Calculated properties

Experiment gives Ca2SnS4 (orthorhombic) a band gap of 2.32 eV. According to DD-r2SCANH with spin-orbit coupling, Ca2SnS4 [I-42d, no. 122] has a calculated band gap of 3.83 eV.

At the HSEsol level, HgSiS2F6 [P-1] shows a calculated band gap of 1.86 eV.

At the r2SCAN+rVV10 level, (BF3)(PF3) [P2_1/c, no. 14] shows a calculated band gap of 5.97 eV.

According to r2SCAN, RbNdTa2O6 [P-1, no. 2] (remark: 4f levels left out) has a calculated band gap of 0.00 eV.